Calculated properties

r2SCAN+D3(BJ)-ATM gives GeSSe (P3m1, no. 156) a ΔE_f of -0.24 eV atom⁻¹.